At the GGA-PBE level, Ti2CSn MAX phase shows a mean density of states in a window of roughly ±0.2 eV centred on EF of 0.475 states/eV per atom. At the GGA-PBE level, V2CN (P4/mmm) shows a mean density of states in a window of roughly ±0.2 eV centred on EF of 0.673 states/eV per atom and an average Fermi velocity of 4.431 10⁵ m/s. According to GGA-PBE, a (110) thin film of HfC (roughly 10 Å in thickness, outermost Hf sites occupied by Ti) has a mean density of states in a window of roughly ±0.2 eV centred on EF of 0.321 states/eV per atom. According to WC, the (110) surface of B2 ScAl (Pm-3m) (21.3 Å film) has a mean density of states in a window of roughly ±0.2 eV centred on EF of 0.516 states/eV per atom.